Computed values

Task: estimate the r2SCAN meta-GGA result for LaNi4Cu (Cmmm, orthorhombic).
Answer: ⟨q_Bader⟩(La) 1.44 e, ⟨q_Bader⟩(Ni) -0.31 e and ⟨q_Bader⟩(Cu) -0.22 e